IrIn2 in Fddd, (010) surface, 7.5 Å film
functional: GGA-PBE
calculated band gap: 0.0 eV

L12 FeNi3 in Pm-3m
functional: GGA-PBEsol
unit cell dimension a: 3.487 angstrom
measured: a = 3.54 Å (L1_2)